| Crystal | Space group | System | Functional | Remark | Hole effective mass (harmonic mean over directions) [m_e] |
|---|---|---|---|---|---|
| GaInO3 | Cm, No. 8 | - | r²SCAN | - | 1.861 |
| GeSiO4 | Cc | on the lattice of SnSiO4 | PBEsol | doubtful | 4.661 |